Simulation summary

| Crystal | Symmetry | System | Theory | Remark | Result | measured |
|---|---|---|---|---|---|---|
| hexagonal TaWSSe<sub>3</sub> | P-6m2, no. 187 | - | LDA | - | density of states N(E) averaged over approximately E<sub>F</sub> ± 0.4 eV 0.392 states/eV per atom | - |
| rhombohedral BaMgAuAg | R3m, no. 160 | - | r²SCAN+SOC | - | density of states N(E) averaged over approximately E<sub>F</sub> ± 0.4 eV 0.466 states/eV per atom | - |
| G-phase Ti<sub>6</sub>Co<sub>7</sub>Al<sub>16</sub> | - | - | N12 | - | density of states N(E) averaged over approximately E<sub>F</sub> ± 0.4 eV 0.732 states/eV per atom | - |
| Ca2Au3Sn2 | C2/m | neutral Ca vacancy (next to 7 Au, 1 Ca and 6 Sn), 42-atom cell | HSE06 | - | density of states N(E) averaged over approximately E<sub>F</sub> ± 0.4 eV 0.310 states/eV per atom | - |
| monoclinic Si<sub>2</sub>CGe | Cm, no. 8 | - | r²SCAN+SOC | - | density of states N(E) averaged over approximately E<sub>F</sub> ± 0.4 eV 0.147 states/eV per atom | - |
| monoclinic PtCuAl<sub>4</sub> | C2/m, no. 12 | neutral Pt on the Al site (next to 1 Cu and 3 Pt), 36-atom cell | revTPSS | - | density of states N(E) averaged over approximately E<sub>F</sub> ± 0.4 eV 0.355 states/eV per atom | - |
| TaPd7 | C2/m | Au substituting for Pd (next to 8 Pd and 4 Ta), 1 in 28 | vdW-DF3-opt1 | - | density of states N(E) averaged over approximately E<sub>F</sub> ± 0.4 eV 0.579 states/eV per atom | - |
| tetragonal BaZnGa<sub>2</sub>Al | I-4m2, no. 119 | neutral Ba-site vacancy, 25-atom cell | r²SCAN+D3(BJ)+SOC | - | density of states N(E) averaged over approximately E<sub>F</sub> ± 0.4 eV 0.363 states/eV per atom | - |
| cubic InNiGe | F-43m, no. 216 | - | BEEF-vdW | - | density of states N(E) averaged over approximately E<sub>F</sub> ± 0.4 eV 0.378 states/eV per atom | - |
| triclinic SrMgHfZrSb<sub>4</sub> | P-1, no. 2 | - | PBEsol | doubtful | density of states N(E) averaged over approximately E<sub>F</sub> ± 0.4 eV 0.347 states/eV per atom | - |
| EuNiGe3 | I4mm | neutral Xe interstitial, 25-atom cell | PBEsol | - | density of states N(E) averaged over approximately E<sub>F</sub> ± 0.4 eV 0.941 states/eV per atom; spin polarisation of the electronic states near the Fermi level 61.98 %; total spin moment m<sub>s</sub> of the cell 33.49 μ_B; max. atomic spin moment m<sub>s</sub> 6.704 μ_B | - |
| CaLaPdCu | Amm2 | Ba substituting for La, 1 in 6 | r²SCAN+SOC | - | density of states N(E) averaged over approximately E<sub>F</sub> ± 0.4 eV 0.633 states/eV per atom | - |
| D03 trimanganese silicide | - | - | rev-vdW-DF2 | doubtful | density of states N(E) averaged over approximately E<sub>F</sub> ± 0.4 eV 0.984 states/eV per atom; spin polarisation of the electronic states near the Fermi level 64.15 %; max. atomic spin moment m<sub>s</sub> 2.178 μ_B | ordered moment 0.2 μB (Heusler type, for Mn, Mn II site, approximate) |
| TaPd2 | Immm | Pb substituting for Ta, 1 in 9 | mBEEF | - | density of states N(E) averaged over approximately E<sub>F</sub> ± 0.4 eV 0.562 states/eV per atom | - |
| δ-FeAl<sub>3</sub>Si<sub>2</sub> | Pbcn, no. 60 | Ga atom occupying an Al lattice site (10-fold site), 1 in 12 | rMS-RPBEl | - | density of states N(E) averaged over approximately E<sub>F</sub> ± 0.4 eV 0.266 states/eV per atom | - |
| Hf3Cu2Al7 | C2/m | Pd substituting for Cu, 1 in 6 | r²SCAN+rVV10 | - | density of states N(E) averaged over approximately E<sub>F</sub> ± 0.4 eV 0.303 states/eV per atom | - |
| monoclinic Ag<sub>3</sub>PdZn<sub>2</sub>Si<sub>4</sub> | C2, no. 5 | - | rev-vdW-DF2 | - | density of states N(E) averaged over approximately E<sub>F</sub> ± 0.4 eV 0.306 states/eV per atom | - |
| Ta2MoN3 | Pmc21 | neutral N vacancy (next to 2 Mo and 3 Ta), 24-atom cell | PBEsol | - | density of states N(E) averaged over approximately E<sub>F</sub> ± 0.4 eV 0.405 states/eV per atom | - |
| monoclinic Ba<sub>2</sub>Ag<sub>2</sub>Al<sub>2</sub>GaSn<sub>3</sub> | C2, no. 5 | - | PBEsol | - | density of states N(E) averaged over approximately E<sub>F</sub> ± 0.4 eV 0.366 states/eV per atom; BaAgAlGa<sub>2</sub>–BaAgAlSn<sub>2</sub> mixing energy (Imm2 endmembers as reference) -8.053 meV atom⁻¹ | - |
| rhombohedral V<sub>2</sub>GaC | R3m, no. 160 | - | MS-B86bl | - | density of states N(E) averaged over approximately E<sub>F</sub> ± 0.4 eV 0.527 states/eV per atom | - |
| Zr3PAs | Cmcm | - | PBEsol | - | density of states N(E) averaged over approximately E<sub>F</sub> ± 0.4 eV 0.637 states/eV per atom | - |
| Nb3S4 | P63/m | C substituting for S (4-fold site), 6.25% C | GFN1-xTB (tight binding) | - | density of states N(E) averaged over approximately E<sub>F</sub> ± 0.4 eV 0.927 states/eV per atom | - |
| rhombohedral SrLa<sub>3</sub>Rh<sub>8</sub> | R3m, no. 160 | - | optB88-vdW | - | density of states N(E) averaged over approximately E<sub>F</sub> ± 0.4 eV 0.822 states/eV per atom | - |
| rhombohedral GeCr<sub>2</sub>VSe<sub>6</sub> | R3, no. 146 | - | PBEsol | - | density of states N(E) averaged over approximately E<sub>F</sub> ± 0.4 eV 0.460 states/eV per atom; spin polarisation of the electronic states near the Fermi level 68.59 %; max. atomic spin moment m<sub>s</sub> 2.801 μ_B | - |
| SrAuZn2Sn | I4mm | - | HSEsol | - | density of states N(E) averaged over approximately E<sub>F</sub> ± 0.4 eV 0.307 states/eV per atom | - |
| cubic Ag<sub>7</sub>In | Fm-3m, no. 225 | Zn atom occupying an In lattice site, 1 in 4 | r²SCAN | - | density of states N(E) averaged over approximately E<sub>F</sub> ± 0.4 eV 0.242 states/eV per atom | - |
| tetragonal Au<sub>3</sub>In<sub>4</sub>Sn<sub>2</sub> | I-4m2, no. 119 | neutral Au-site vacancy (next to 4 In and 4 Sn), 45-atom cell | PBEsol | - | density of states N(E) averaged over approximately E<sub>F</sub> ± 0.4 eV 0.381 states/eV per atom | - |
| Cr3Si-type trimolybdenum silicide | - | Cd atom occupying a Si lattice site, 25% Cd | OFR2 | - | density of states N(E) averaged over approximately E<sub>F</sub> ± 0.4 eV 0.486 states/eV per atom | - |
| rhombohedral Ir<sub>3</sub>Rh<sub>3</sub>Pt | R-3, no. 148 | - | BEEF-vdW | - | density of states N(E) averaged over approximately E<sub>F</sub> ± 0.4 eV 1.235 states/eV per atom | - |
| monoclinic NbWMoSe<sub>6</sub> | Cm, no. 8 | - | rVV10 | - | density of states N(E) averaged over approximately E<sub>F</sub> ± 0.4 eV 0.412 states/eV per atom | - |
| trigonal ScNi<sub>2</sub>P<sub>2</sub> | P-3m1, no. 164 | - | r²SCAN+rVV10 | - | density of states N(E) averaged over approximately E<sub>F</sub> ± 0.4 eV 0.683 states/eV per atom | - |
| LiIrSn4 | Fmmm | - | r²SCAN | - | density of states N(E) averaged over approximately E<sub>F</sub> ± 0.4 eV 0.204 states/eV per atom | - |